Calculated properties

1. monoclinic HfO2 (P21/c), Mg on Hf's site next to a vacancy of O: HSE06 total magnetic moment in charge state 0 0 μ_B, total magnetic moment in charge state -1 1 μ_B, total magnetic moment in charge state -2 0 μ_B